Relaxed structures from a DFT study of the step Ge2H6(g) → GeH3* + GeH3* (at two bonded surface atoms (bare Si and bare Ge)) on otherwise H-covered Si(110)

They can include metastable forms, forms that only their symmetry keeps from distorting, and reference structures, such as a clean host or a free molecule. Many lattices were held, and may come from another functional. Learned potentials proposed many of the starting structures, and made any amorphous part.

A slab (3 Ge, 28 H and 59 Si atoms), relaxed in r2SCAN+rVV10 with the first 24 atoms held:
90
Lattice="11.5311 0 0 0 10.8716 0 0 0 22" pbc="T T F"
H 0 0.499 4.75
H 3.844 0.499 4.75
H 7.687 0.499 4.75
H 1.922 3.578 4.75
H 5.766 3.578 4.75
H 9.609 3.578 4.75
H 0 5.934 4.75
H 3.844 5.934 4.75
H 7.687 5.934 4.75
H 1.922 9.014 4.75
H 5.766 9.014 4.75
H 9.609 9.014 4.75
Si 0 1.359 5.967
Si 3.844 1.359 5.967
Si 7.687 1.359 5.967
Si 1.922 2.718 5.967
Si 5.766 2.718 5.967
Si 9.609 2.718 5.967
Si 0 6.795 5.967
Si 3.844 6.795 5.967
Si 7.687 6.795 5.967
Si 1.922 8.154 5.967
Si 5.766 8.154 5.967
Si 9.609 8.154 5.967
Si 0.003 0 7.876
Si 3.846 0.003 7.885
Si 7.683 0.001 7.878
Si 1.926 4.076 7.879
Si 5.763 4.073 7.888
Si 9.607 4.076 7.876
Si 0 5.429 7.874
Si 3.845 5.434 7.878
Si 7.686 5.431 7.874
Si 1.924 9.516 7.874
Si 5.764 9.514 7.878
Si 9.608 9.52 7.873
Si 0.004 1.368 9.786
Si 3.848 1.351 9.818
Si 7.679 1.36 9.796
Si 1.93 2.718 9.799
Si 5.761 2.725 9.822
Si 9.605 2.71 9.787
Si 3.843 6.795 9.795
Si 7.691 6.797 9.782
Si 11.526 6.795 9.783
Si 1.918 8.149 9.783
Si 5.767 8.149 9.791
Si 9.61 8.158 9.785
Si 0.003 0.017 11.701
Si 1.92 4.088 11.71
Si 5.767 4.104 11.743
Si 9.607 4.065 11.701
Si 7.701 5.438 11.695
Si 11.521 5.428 11.692
Si 3.838 5.455 11.727
Si 1.907 9.511 11.694
Si 5.774 9.489 11.721
Si 9.617 9.53 11.693
Si 3.845 10.833 11.725
Si 7.684 10.868 11.711
Si 7.679 1.37 13.614
Si 11.529 1.374 13.619
Si 1.903 2.732 13.62
Si 9.603 2.706 13.617
Si 3.82 6.834 13.636
Si 7.731 6.805 13.594
Si 11.516 6.79 13.593
Si 1.882 8.149 13.595
Si 5.791 8.115 13.634
Si 9.626 8.167 13.593
Ge 3.846 1.352 13.668
Si 5.784 2.744 13.657
H 0.007 0.496 14.829
H 7.674 0.507 14.835
H 1.902 3.598 14.838
H 9.598 3.585 14.826
H 7.826 5.935 14.801
H 11.51 5.93 14.816
H 3.75 5.954 14.84
H 1.795 9.021 14.801
H 5.858 8.999 14.835
H 9.628 9.025 14.816
Ge 5.737 3.771 15.823
H 5.901 5.286 15.844
Ge 3.906 0.305 15.871
H 3.718 9.664 15.872
H 5.259 0.619 16.517
H 4.394 3.439 16.484
H 2.801 0.934 16.725
H 6.852 3.158 16.677

A slab (3 Ge, 28 H and 59 Si atoms), relaxed in rev-vdW-DF2 with the first 24 atoms held:
90
Lattice="11.5311 0 0 0 10.8716 0 0 0 22" pbc="T T F"
H 0 0.499 4.75
H 3.844 0.499 4.75
H 7.687 0.499 4.75
H 1.922 3.578 4.75
H 5.766 3.578 4.75
H 9.609 3.578 4.75
H 0 5.934 4.75
H 3.844 5.934 4.75
H 7.687 5.934 4.75
H 1.922 9.014 4.75
H 5.766 9.014 4.75
H 9.609 9.014 4.75
Si 0 1.359 5.967
Si 3.844 1.359 5.967
Si 7.687 1.359 5.967
Si 1.922 2.718 5.967
Si 5.766 2.718 5.967
Si 9.609 2.718 5.967
Si 0 6.795 5.967
Si 3.844 6.795 5.967
Si 7.687 6.795 5.967
Si 1.922 8.154 5.967
Si 5.766 8.154 5.967
Si 9.609 8.154 5.967
Si 0.003 0.003 7.889
Si 3.846 0.007 7.9
Si 7.682 0.004 7.891
Si 1.926 4.073 7.892
Si 5.763 4.07 7.901
Si 9.607 4.074 7.888
Si 0 5.432 7.886
Si 3.845 5.437 7.891
Si 7.686 5.434 7.886
Si 1.925 9.513 7.887
Si 5.764 9.51 7.891
Si 9.608 9.517 7.886
Si 3.849 1.349 9.846
Si 0.004 1.367 9.809
Si 7.678 1.358 9.821
Si 1.93 2.72 9.823
Si 5.761 2.728 9.849
Si 9.605 2.712 9.81
Si 3.844 6.793 9.819
Si 7.692 6.795 9.807
Si 11.527 6.793 9.806
Si 1.919 8.151 9.807
Si 5.767 8.151 9.817
Si 9.611 8.16 9.809
Si 0.003 0.023 11.738
Si 7.684 0 11.747
Si 1.921 4.083 11.746
Si 9.608 4.059 11.738
Si 7.703 5.441 11.732
Si 11.521 5.43 11.727
Si 1.906 9.508 11.73
Si 9.618 9.528 11.728
Si 5.767 4.101 11.782
Si 3.838 5.458 11.763
Si 5.775 9.484 11.759
Si 3.846 10.835 11.767
Si 7.735 6.801 13.646
Si 11.514 6.782 13.647
Si 1.879 8.151 13.646
Si 9.627 8.175 13.646
Ge 3.847 1.343 13.736
Si 7.68 1.364 13.667
Si 11.53 1.371 13.674
Si 1.903 2.739 13.676
Si 5.786 2.749 13.715
Si 9.603 2.711 13.672
Si 3.818 6.83 13.687
Si 5.792 8.117 13.688
H 0.007 0.473 14.886
H 7.675 0.482 14.89
H 1.898 3.627 14.895
H 9.598 3.609 14.883
H 3.744 5.934 14.894
H 7.837 5.915 14.856
H 11.508 5.904 14.872
H 1.787 9.04 14.855
H 5.861 9.017 14.892
H 9.629 9.052 14.873
Ge 5.749 3.796 15.889
H 5.913 5.323 15.903
H 3.701 9.629 15.948
Ge 3.889 0.281 15.954
H 5.25 0.596 16.612
H 4.397 3.464 16.56
H 6.877 3.179 16.745
H 2.769 0.916 16.805

A slab (3 Ge, 28 H and 59 Si atoms), relaxed in PBEsol with the first 24 atoms held:
90
Lattice="11.5311 0 0 0 10.8716 0 0 0 22" pbc="T T F"
H 0 0.499 4.75
H 3.844 0.499 4.75
H 7.687 0.499 4.75
H 1.922 3.578 4.75
H 5.766 3.578 4.75
H 9.609 3.578 4.75
H 0 5.934 4.75
H 3.844 5.934 4.75
H 7.687 5.934 4.75
H 1.922 9.014 4.75
H 5.766 9.014 4.75
H 9.609 9.014 4.75
Si 0 1.359 5.967
Si 3.844 1.359 5.967
Si 7.687 1.359 5.967
Si 1.922 2.718 5.967
Si 5.766 2.718 5.967
Si 9.609 2.718 5.967
Si 0 6.795 5.967
Si 3.844 6.795 5.967
Si 7.687 6.795 5.967
Si 1.922 8.154 5.967
Si 5.766 8.154 5.967
Si 9.609 8.154 5.967
Si 0.003 0 7.877
Si 3.846 0.004 7.887
Si 7.683 0.001 7.879
Si 1.926 4.075 7.88
Si 5.763 4.072 7.889
Si 9.607 4.076 7.877
Si 0 5.43 7.874
Si 3.845 5.434 7.879
Si 7.686 5.431 7.875
Si 1.925 9.516 7.876
Si 5.764 9.513 7.879
Si 9.608 9.519 7.874
Si 0.004 1.368 9.787
Si 3.848 1.35 9.822
Si 7.679 1.359 9.798
Si 1.93 2.718 9.801
Si 5.761 2.725 9.824
Si 9.605 2.71 9.788
Si 3.844 6.795 9.796
Si 7.691 6.797 9.784
Si 11.527 6.795 9.784
Si 1.919 8.149 9.785
Si 5.767 8.149 9.792
Si 9.61 8.158 9.787
Si 0.003 0.016 11.704
Si 1.921 4.087 11.712
Si 5.767 4.102 11.745
Si 9.608 4.064 11.704
Si 7.7 5.439 11.7
Si 11.522 5.429 11.695
Si 3.839 5.454 11.728
Si 1.908 9.509 11.699
Si 5.774 9.489 11.722
Si 9.617 9.528 11.696
Si 3.846 10.834 11.732
Si 7.684 10.868 11.713
Si -0.001 1.374 13.621
Si 7.679 1.369 13.616
Si 1.906 2.731 13.623
Si 9.603 2.706 13.619
Si 3.823 6.829 13.637
Si 7.728 6.806 13.602
Si 11.516 6.789 13.6
Si 1.886 8.146 13.603
Si 5.788 8.118 13.636
Si 9.625 8.167 13.599
Ge 3.848 1.35 13.678
Si 5.784 2.743 13.661
H 0.007 0.487 14.841
H 7.672 0.499 14.849
H 9.598 3.594 14.839
H 7.809 5.926 14.822
H 11.51 5.918 14.831
H 1.813 9.028 14.822
H 5.841 9.013 14.848
H 9.629 9.036 14.832
H 1.903 3.607 14.851
H 3.766 5.938 14.853
Ge 5.739 3.776 15.82
H 5.902 5.3 15.819
Ge 3.899 0.303 15.879
H 3.711 9.654 15.859
H 5.259 0.622 16.526
H 4.389 3.439 16.481
H 2.787 0.933 16.736
H 6.86 3.166 16.681
